{"compound": "GeSi3", "space_group": "P3m1, no. 156", "system": "neutral Si_{Ge} defect (site 3 of 3), Si-rich limit, 48-atom supercell", "method": "PET-OMat-S (machine-learned potential)", "defect formation energy [eV]": 0.05}
{"compound": "GaI3O9", "space_group": "P6_3, no. 173", "method": "DFT (PBEsol)", "energy of formation [eV per atom]": -0.73}
{"compound": "PbCd2Sn2S5", "space_group": "I4/mmm, no. 139", "method": "r2SCAN+rVV10", "volume [Å³ per atom]": 23.0}
{"compound": "KInTe2", "space_group": "I4/mcm", "method": "PBE+D3(BJ)", "energy of formation [eV per atom]": -0.73}
{"compound": "Ni2GaAs(010) surface", "space_group": "Pmc2_1, no. 26", "system": "5.8 Å thick", "method": "DFT (PBE)", "mean distance to the nearest neighbour [Å]": 2.311, "distance between the film's outermost nuclei [Å]": 3.995, "shortest distance between two atoms [Å]": 2.251}
{"compound": "ZrPtGe", "space_group": "F-43m, no. 216", "method": "hybrid DFT (HSE06)", "theoretical band gap [eV]": 1.63}
{"compound": "LaYS3(11-20) surface", "space_group": "P3m1, no. 156", "system": "9.0 Å thick", "method": "DFT (PBEsol)", "mean distance to the nearest neighbour [Å]": 2.663, "distance between the film's outermost nuclei [Å]": 7.457, "shortest distance between two atoms [Å]": 2.586}
{"compound": "NiPt", "space_group": "C2/m", "system": "(100) surface, 4.4 Å film", "method": "MEAM (force field)", "surface energy [J/m²]": 1.71}
{"compound": "CsRbLu2Se4", "space_group": "C2/m", "system": "(010) surface, 10.4 Å film", "method": "DFT (PBE)", "surface energy [J/m²]": 0.45}
{"compound": "InGaAsSb", "space_group": "P3m1, no. 156", "method": "hybrid DFT (HSE06)", "remark": "doubtful: the step to a band edge, which was taken from another method's bands, may not hold here", "theoretical gap between filled and empty levels [eV]": 0.000}
{"compound": "B12P6As3BiSb2", "space_group": "Pm", "system": "neutral B vacancy (site 4 of 9), 24-atom cell, from the pure elements", "method": "PET-MAD-S 1.6 (machine-learned potential)", "defect formation energy [eV]": 1.47}
{"compound": "ZrTi2GeO8", "space_group": "Pm, no. 6", "system": "neutral V_{O} defect (site 4 of 8), 24-atom supercell", "method": "DFT (r2SCAN)", "mean outward shift of the defect site's first shell of neighbours [Å]": 0.057, "largest shift of a host atom [Å]": 1.217}
{"compound": "Si2CGe(11-20) surface", "space_group": "R3m, no. 160", "system": "5.3 Å thick", "method": "DFT (PBE)", "mean distance to the nearest neighbour [Å]": 2.010, "distance between the film's outermost nuclei [Å]": 4.564, "shortest distance between two atoms [Å]": 1.806}
{"compound": "MoSi2-type Hf2Cu", "space_group": "I4/mmm", "system": "neutral Hf vacancy, under -1% of biaxial strain in the (001) plane, 27-atom cell, Cu-rich", "method": "PET-OMat-S (machine-learned potential)", "defect formation energy [eV]": 2.81}
{"compound": "SnSi2Ge", "space_group": "P3m1", "method": "DFT (PBE)", "remark": "doubtful", "density of states within about 0.4 eV of the Fermi level [states/eV per atom]": 0.073}
{"compound": "Sn5C3", "space_group": "P-43m, no. 215", "system": "Si_{C} defect, Si doping level: 16.7%", "method": "DFT (PBEsol)", "density of states within about 0.4 eV of the Fermi level [states/eV per atom]": 0.282}